{"compound": "parallel-plate capacitor of wurtzite-type Al0.67Sc0.33N(0001) with both Mo(110) plates grounded", "system": "8 cation planes thick, ordered alloy with zigzag chains of the rarer cation, bcc Mo strained to fit the film, single domain, with 1/3 F added for each outermost cation at its top interface, polarized away from the top interface", "method": "RPBE on r2SCAN+rVV10 geometries", "remark": "not checked against measurements; an interface reacted", "shift of the top interface's electron barrier from the stoichiometric interface's [eV]": 0.03}